An O atom (bonded to 4 In; 2.95 Å from the defect) at an O vacancy (charge +2; the missing O was bonded to 3 In and 1 Zn; nearest metals In at 2.2 Å, In at 2.6 Å, Zn at 2.7 Å, In at 2.7 Å and In at 3.3 Å) in amorphous InGaZnO_x (In/Ga/Zn molar ratio 2/1/1) was studied in HSE06 on r2SCAN geometries (remark: such values missed their lab check; a learned potential made the glass; includes a lasting rearrangement of the glass), where its oxygen-17 quadrupolar coupling C_Q equals -2.78 MHz.
Within optB88-vdW//r2SCAN+rVV10, the reaction OH* + ethanedithiol → C2H5S2* + H2O (ethanedithiol = 1,2-ethanedithiol) on amorphous SiO2 with 4.1×10¹⁴ OH/cm² (in-plane cell area 1.45 nm²) (remark: r2SCAN+rVV10 missed its lab check on barriers; one patch of a glass that a learned potential made; the slab has a lower form) is found to have an activation barrier from the adsorbed state of 1.73 eV and an ETS relative to the separated reactants of 0.65 eV.
Within PBE0-D3(BJ)/SMD//B3LYP-D4, the aqueous-phase reaction of Y(OH)2(OSi(OH)3)(H2O) with H2O to give Si(OH)4 and Y(OH)3(H2O) (non-ionized species at 1 mol·L⁻¹ in pure water, solvent not modeled explicitly) (remark: checked against only a few measurements) is found to have a ΔG of reaction (25 °C) of 27.6 kJ/mol.
Within DFT (r2SCAN), an O atom (bonded to 4 In; 3.72 Å from the defect) at an O vacancy (charge 0; the missing O was bonded to 2 In, 1 Ga and 1 Zn; nearest metals In at 1.6 Å, In at 2.0 Å, Zn at 2.5 Å, Ga at 2.8 Å and Zn at 3.6 Å) in amorphous InGaZnO_x (In/Ga/Zn molar ratio 5/1/3) (remark: such values missed their lab check; a learned potential made the glass; the sign means little, as η is near 1) is found to have an oxygen-17 quadrupolar coupling C_Q of -2.37 MHz and an electric field gradient asymmetry parameter of 0.96.